Calculated properties

crystal, space group, system, functional, remark, result
rearranged form of amorphous SiO2 with F, -, "one impact of a neutral 50 eV Ar atom, incident along the normal, on a line that passes 0.56 Å from F 1.4 Å below the top and 0.92 Å from Si 2.3 Å below the top, slab at 0 K, at the moment of the greatest force on the projectile", r2SCAN meta-GGA, "not checked against measurements; one trajectory, not a mean; a learned potential made the glass", potential energy relative to the slab at rest and the projectile at infinity 15.85 eV
reaction Sc(N(CH3)2)3* → Sc(CH3NCH2)(N(CH3)2)2* + H* on Al/Sc-terminated Al3Sc(111) precovered with 3.4 N(CH3)2 per nm², -, lateral cell area: 2.03 nm², harmonic transition-state theory on RPBE//rev-vdW-DF2, "the layer rearranges into a higher form than its reference, and a lower one may exist; an adsorbed state may be short-lived; the surface itself rearranges; may be too fast, as any rise to the separated fragments isn't counted; the reactant is unbound in this method, so this means little", "log10(k1/s⁻¹), forward step, T = 200 °C 5.2; log10(k1/s⁻¹), forward step, T = 300 °C 6.4; log10(k1/s⁻¹), forward step, T = 400 °C 7.3"
fluorinated α-Al2O3(0001) surface with 15.3 bridging F atoms per nm², -, "surface Al atom (bonded to 2 F and 3 O; 1.1 Å below the adsorbate-free surface's top heavy atom) beside reacted CH2 (turned into CH2F (with F from the slab, on Al)), 0.73 nm⁻² coverage", r2SCAN on r2SCAN+rVV10 geometries, other products may be lower, Q_Bader of Al (ground state) 2.51 e; q_Bader(Al) with the core hole (hole charge included) 2.85 e
first transition state in the aqueous cleavage of the Si-Si bond of Si(OSiH3)(SiH3)2-SiH3 (a cluster model of silicon under its native oxide) by HF2⁻, -, "3 further explicit waters, etchant at 1 mol/L, associative path; at this point: Si-F forms and 2 H transfers", B3LYP-D4/C-PCM, -, "Si–Si(leaving group) distance 2.352 Å; unsigned wavenumber of the imaginary mode 156 cm-1; r(Si–F, forming) 2.693 Å; angle of the bond being formed to the leaving-group bond 71 deg"
(11-20)-oriented α-AlF3, -, "reaction Al* + 3 F* + 2 PMe3(g) → Al vacancy + AlF3(PMe3)2(g) at a top Al atom (originally bonded to 5 F), A = 1.39 nm² per surface cell", rev-vdW-DF2//r2SCAN+rVV10, not checked against measurements, ΔE_overall per atom removed 1.46 eV
baddeleyite-type HfO2, -, "Zr_Hf–Zr_Hf center, charge 0, atom: Zr with 7 O at 2.05 to 2.26 Å, part of the defect", HSE06 ΔSCF on r2SCAN geometries, "such values missed their lab check, which had only other elements", Zr 3d core-level binding energy shift relative to substitutional Zr on the Hf site in charge state 0 0.00 eV
gaseous Sc(allyl)3, -, name: tris(allyl)scandium, binary-encounter-Bethe (BEB) theory on Hartree-Fock orbitals with an ωB97M-V threshold, not checked against measurements, total electron-impact ionization cross section Q_ion(8 eV) 0.102 Å²; total electron-impact ionization cross section Q_ion(10 eV) 1.40 Å²; total electron-impact ionization cross section Q_ion(12 eV) 2.74 Å²; total electron-impact ionization cross section Q_ion(15 eV) 5.27 Å²; total electron-impact ionization cross section Q_ion(20 eV) 10.6 Å²; total electron-impact ionization cross section Q_ion(30 eV) 18.4 Å²
Hf–N bond cleavage in HfF3-NHHf(OH)3 (a cluster model of an oxidized hafnium nitride surface) by HCl in aqueous solution, -, "3 more waters included explicitly, 1 mol dm⁻³ etchant with its components already associated, metal first takes up the new ligand", ωB97M-V/C-PCM//B3LYP-D4, "this method missed its lab check; the metal has fewer neighbors than in many solids, so may react far more easily than its film; the metal may hold too few waters; ωB97M-V's barriers on metals are below measured ones; forms with a further bridge, which can be much lower, were left out", maximum Gibbs energy rise from the reactants or any minimum to a later transition state at 25 °C 76.1 kJ/mol; log10 of the per-bond transition state theory rate in s⁻¹ at 25 °C with 1 M preformed etchant complex -0.5
clean Mo(110), -, "band of the Mo-C stretch of C bonded to three Mo and O (one mode per cell) at the reacting site after the step Ru(dmbd)(CO)3 → Ru(dmbd)(CO)2* + CO* (dmbd = 2,3-dimethylbutadiene), A_cell = 1.1 nm²", GGA-PBEsol, such values missed their lab check in r2SCAN+rVV10; the product may have lower forms, vibrational frequency in the harmonic approximation 416 cm-1
"bare tetragonal SrTiO3(001), TiO2-ended", -, "ordered monolayer of the sulfonic acid C4H10O3S (R-SO3H → RSO3* + H*, R = butyl, H* on a surface anion), 4.95 molecules/nm², 3 per cell", rev-vdW-DF2, not checked against measurements, reaction energy per molecule relative to the uncoated surface and gas-phase molecules (negative = favorable) -2.27 eV; area-normalised energy of reaction between the uncoated substrate and the vapour (negative when exothermic) -11.2 eV/nm²
non-crystalline In-Zn oxide of metal composition In:Zn = 2:1, -, "O atom (neighbours In at 2.00 Å (which has 4 O), In at 2.12 Å (6 O), In at 2.16 Å (6 O); 2.0 Å from the defect) at an O vacancy (charge +2; the missing O was bonded to 3 In and 1 Zn; nearest metals In at 2.0 Å, Zn at 2.4 Å, In at 2.5 Å, In at 2.6 Å and Zn at 3.2 Å)", LAK with a full core hole on r2SCAN geometries, such values missed their lab check; a learned potential made the glass, defect-induced shift of the same atom's O K-edge onset -0.14 eV; shift in the center of gravity of the O K-edge absorption relative to the same atom without the defect -0.04 eV
SiH4* dissociation to SiH3* + H* on the (10-12) face of Si-terminated NbSi2 carrying 7.8 CH3 per nm², -, lateral cell area: 1.53 nm², rev-vdW-DF2, "this method missed its lab check on clean surfaces' barriers; the surface itself rearranges; the layer rearranges into a higher form than its reference, and a lower one may exist; may include a further rebuilding of the surface", "energy barrier for the surface reaction from the adsorbed initial state 0.05 eV; reverse activation barrier from the separately adsorbed products 0.68 eV; transition-state destabilisation relative to the clean surface, both energies referenced to the gas (positive = less stable) 0.60 eV"
Mg at the Cu(001)/TiN(001) coincidence interface, -, "solute at the most open of the Cu sites, 0.83 nm² of interface per solute, matching 13:9 surface unit cells, rotated 33.7°, TiN at 1.5% and 1.5% strain", r2SCAN meta-GGA, "not checked against measurements; an idealized interface, with no sites tried inside the TiN", impurity segregation energy with respect to the substitutional position in bulk Cu (negative = attractive) -0.71 eV
clean Pt(111), -, "ordered monolayer of the alcohol C10H5F17O (R-OH → RO* + ½ H2, R = 1H,1H,2H,2H-perfluorodecyl), 3.75 molecules/nm², 1 per cell", r2SCAN+rVV10 on rev-vdW-DF2 geometries, not checked against measurements, reaction energy per molecule relative to the uncoated surface and gas-phase molecules (negative = favorable) -0.50 eV; work function of the surface without the monolayer 5.84 eV
cubic BAs, -, Rh_B, DD-RSH-CAM, -, "spectral width of the emission at T = 300 K (e⁻ capture, initial q = +1) 0.36 eV"
gaseous CHFClI, -, name: chlorofluoroiodomethane, G0W0@ωB97X-D3(BJ)//ωB97X-D3(BJ), -, "binding energy of occupied level 1, counted from the highest, with levels of like energy grouped 10.3 eV; binding energy of occupied level 2, counted from the highest, with levels of like energy grouped 11.7 eV; binding energy of occupied level 3, counted from the highest, with levels of like energy grouped 12.6 eV; binding energy of occupied level 4, counted from the highest, with levels of like energy grouped 13.6 eV; binding energy of occupied level 5, counted from the highest, with levels of like energy grouped 14.5 eV; binding energy of occupied level 6, counted from the highest, with levels of like energy grouped 17.1 eV"
non-crystalline Ga-Zn oxide of metal composition Ga:Zn = 1:2, -, "O atom (neighbours Ga at 1.83 Å (which has 4 O), Ga at 1.83 Å (4 O), Zn at 2.00 Å (5 O)), non-defective cell, melt-quench realization 4", r2SCAN meta-GGA, not checked against measurements; a learned potential made the glass, initial-state O 1s core-level binding energy shift relative to the O average in the defect-free film -0.06 eV
otherwise uncovered (11-20) surface of GaN, -, "reaction N2H4(g) + C2H5* → N2H3* + C2H6(g) (exchange with a surface group; the molecule's H atom bonds to the surface group's C atom, and the rest of the molecule stays on the surface) at a surface Ga atom, neighbouring N site occupied by H, cell area 1.14 nm²", transition-state theory on r2SCAN+rVV10, not checked against measurements, "base-10 logarithm of the rate constant (s⁻¹) at 700 °C, with the adsorbed state as the initial state 5.2; base-10 logarithm of the rate constant (s⁻¹) at 900 °C, with the adsorbed state as the initial state 6.6; base-10 logarithm of the rate constant (s⁻¹) at 1100 °C, with the adsorbed state as the initial state 7.6"
rutile GeO2, -, "Tc_Ge, N↑ − N↓ equivalent to 1 μB at q = +2 and 2 μB at q = +1", r2SCAN meta-GGA, such values missed their lab check, "energy released on relaxing charge state +2 from the equilibrium geometry of charge state +1 to its own 0.65 eV; HR factor, q = +2, starting at the q = +1 geometry 8.5; effective phonon energy at charge +2, +2/+1 configuration coordinate 66 meV; energy released on relaxing charge state +1 from the equilibrium geometry of charge state +2 to its own 0.69 eV; HR factor, q = +1, starting at the q = +2 geometry 8.9; effective phonon energy at charge +1, +2/+1 configuration coordinate 69 meV"
Rh(Me-amd)(CO)2 adsorbed on Rh(111) precovered with 7.6 CO per nm², -, "1.57 nm² cell, Me-amd: N,N'-dimethylacetamidinate", r2SCAN+rVV10//rev-vdW-DF2, the same calculation in rev-vdW-DF2 missed its lab check on clean surfaces; the slab's lower magnetic state isn't used, energy of adsorption (negative = exothermic) -3.52 eV
CuAl2, I4/mcm, "randomly placed Cl atoms on Al sites, 11.9 per 100 lattice sites, or 18% of the Al sites, atoms at rest, averaged over directions", LDA + Kubo-Greenwood on PBEsol geometries, "the lattice partly rebuilt itself on relaxing; a cell changed shape, which a film might not allow", electrical resistivity in the T → 0 limit 112 uOhm cm; ρ_res/c (c = defect concentration) 9.4 μΩ cm per % of sites
H_O-doped α-Ga2O3 (R-3c) at 2.08% O-site occupancy (1.3×10^21 cm^-3), -, "periodic arrangement of neutral dopant atoms, cell size and shape as in the undoped r2SCAN bulk", r2SCAN meta-GGA, not checked against measurements, "SOC-induced change in EF − E_CBM (undoped host, rigid-band approximation, same electron concentration) 0.000 eV"
clean MgO(100), -, "Si atom (in a molecule with no bond to the surface; bonded to N and 3 C; one of 2 alike) of intact adsorbed SiMe3(NHSiMe3), 0.71 nm⁻² coverage", HSE06 ΔSCF on r2SCAN+rVV10 geometries, not checked against measurements, Si 2p3/2 binding energy shift referenced to Si bonded to N and 3 C in gaseous SiMe3(NHSiMe3) -0.49 eV
gaseous HfCl(OMe)2, -, name: chlorodimethoxohafnium, G0W0@ωB97X-D3(BJ)//ωB97X-D3(BJ), not checked against measurements, "binding energy of occupied level 1, counted from the highest, with levels of like energy grouped 6.7 eV; binding energy of occupied level 2, counted from the highest, with levels of like energy grouped 11.0 eV; binding energy of occupied level 3, counted from the highest, with levels of like energy grouped 11.3 eV; binding energy of occupied level 4, counted from the highest, with levels of like energy grouped 11.5 eV; binding energy of occupied level 5, counted from the highest, with levels of like energy grouped 11.6 eV; binding energy of occupied level 6, counted from the highest, with levels of like energy grouped 12.5 eV"
cleavage of Si2H6* into SiH3SiH2* and H* on CsCl-structured RuSi(110) with Ru/Si termination and 14.4 preadsorbed Si per nm², -, lateral cell area: 0.97 nm², rev-vdW-DF2, -, Si-H bond length in the transition state (breaking bond) 1.63 Å; TS imaginary mode frequency with a frozen slab (absolute value) 225 cm-1; net QTAIM charge on the adsorbate in the transition state -0.15 e; ZPE(TS) − ZPE(reactant state) -0.07 eV
β-Si3N4(0001) functionalized with NH2 at 6.0/nm² and NH at 6.0/nm², -, "band of the rock of CH3 bonded to O (4 modes per cell) at the reacting site after the step N-H* + SiPh(OMe)3 → N-SiPh(OMe)2* + MeOH, A_cell = 1.5 nm²", rev-vdW-DF2, not checked against measurements; the product may have lower forms, "integrated IR absorption intensity per cell, polarised along the surface normal 7.2 km/mol"
the reaction SiHCl3* → SiCl3* + H* on Si-terminated MnP-type RhSi(011) (axes b < a < c) precovered with 20.2 Rh per nm², -, 1.58 nm² cell, rev-vdW-DF2, "this method missed its lab check on clean surfaces' barriers; an adsorbed state may be short-lived; it may split as it lands; the path may rise further; only an estimate, as no saddle converged; further bonds break past the saddle", energy barrier for the surface reaction from the adsorbed initial state 0.19 eV
amorphous InGaZnO4 with a surface OH density of 6.9 nm⁻², -, "band of the O-H stretch of OH bonded to Ga (one mode per cell) at the reacting site before the step O-SnMe3* + H2O → O-SnMe2(OH)* + CH4 (earlier: SnMe4 binds at O-H and loses Me as CH4), A_cell = 1.2 nm²", rev-vdW-DF2, "not checked against measurements; one small patch, and a learned potential made the glass", "integrated IR absorption intensity per cell, polarised along the surface normal 4.6 km/mol"
second intermediate in the aqueous cleavage of the Si-N bond of Si(OSiH3)2(NH2)-NHSiH3 (a cluster model of silicon oxynitride) by water (helped by NH3), -, "3 further explicit waters, etchant at 1 mol/L, associative path; at this point: adduct", ωB97M-V/SMD//B3LYP-D4, -, Si-N Wiberg bond order (bond to the leaving group) 0.77; IAO atomic charge at the Si centre 1.79 e; IAO atomic charge on the departing N atom -1.17 e
Sn on In's site with added F near the interface of amorphous HfO2 on amorphous In2O3, -, 6.6 Å into the amorphous In2O3 from interface 1, HSE06 hybrid DFT, one site in one model; the passivant doesn't stay bonded at the defect; this method missed its lab check, "isotropic HFCC (17O) of the atom with the largest spin population, charge state +1 -112.1 MHz"
clean Ru(0001), -, "Cl atom (bonded to Ta) of intact adsorbed TaCl5, 0.99 nm⁻² coverage", PBEsol ΔSCF on r2SCAN+rVV10 geometries, "not checked against measurements; a charge-transfer final state, so the main line may lie higher", "ΔEB(Cl 2p3/2) + Φ(adsorbate-free surface), relative to the average over 5 Cl bonded to Ta in gaseous TaCl5 -2.97 eV"
Pt grain-boundary diffusion in fcc Ir along the Σ5 (210)[001] symmetric tilt boundary, -, -, RPBE, the same calculation in r2SCAN missed its lab check, Pt–V pair migration energy along [001] (Ir sites) 1.59 eV; Pt–V pair migration energy along [1-20] (Ir sites) 1.72 eV; barrier to platinum migration by an interstitial or interstitialcy mechanism along [001] 1.43 eV; barrier to platinum migration by an interstitial or interstitialcy mechanism along [1-20] 1.94 eV